First-principles data

- clean (0001) surface of cobalt, surface Co atom (bonded to 9 Co, and to Mo of the adsorbate; 0.2 Å below the adsorbate-free surface's top heavy atom) beside the adsorbed product of the step MoCl4* → MoCl3* + Cl* (earlier: MoCl5 dissociates at its bond to Cl), at a coverage of 1.19/nm²: r2SCAN on r2SCAN+rVV10 geometries (remark: the product may have lower forms) atoms-in-molecules (AIM) charge on Co in the ground state -0.32 e, Bader charge on Co in the core-hole state, including the charge of the hole -0.35 e, Co local magnetic moment (spin part, ground state) 1.32 Bohr magnetons, local spin moment ms(Co) with the core hole present 0.15 Bohr magnetons